Computed values

compound & method & remark & hole barrier [eV] \\
\hline
Zr(0001) on top of Ca$_{3}$BiN(110) & r²SCAN+rVV10 with HSE06 band edges & this method failed a lab check: a barrier's change between two metals on one substrate & 0.45 \\
GaN–a-Sc$_{0.7}$Y$_{0.3}$O$_{1.5}$ interface & r²SCAN with hybrid band edges & a learned potential made the glass; this method missed its lab check & 0.924 \\